Computed values

compound  space group  case  theory  softest optical mode frequency at q = 0 (negative if unstable) [cm^-1]
Al3GaSb2As2  Pm, #6  +2% uniaxial strain along [010]  PBEsol  49.17
MoTe2  -  sheet, +4.8% uniaxial strain along a shortest lattice vector, other dimensions held  PBEsol  116.2
ZrN  P63/mmc  +3% biaxial strain in the (0001) plane, other dimensions held  PET-OMAD-S (machine-learned potential)  155.6
GaAlSc2N4  Cm, #8  -  PET-OMat-S (machine-learned potential)  108.9
Ni4PdCoMn2  Pmmm, #47  -  MACE-MPA-0 (machine-learned potential)  121.4
CuPt-ordered Ga2PAs  R3m  -  PBEsol  65.77
ZrBa2Te4  I4/mmm, #139  -  PET-OMat-S (machine-learned potential)  -42.49
Ga2InAlO6  R3, #146  -  MACE-MPA-0+D3(BJ) (machine-learned potential)  147.2
Sn2ZnCdO6  R3, #146  -  MACE-MPA-0 (machine-learned potential)  101.1
ZrTiN2  P4/mmm  +0.5% uniaxial strain along [001]  PET-OMat-S (machine-learned potential)  215.4
Ge2Si  Imm2, #44  at 4 GPa  GFN1-xTB (tight binding)  63.16
ordered HgSe0.75Te0.25  Pmm2, #25  -  LDA  17.29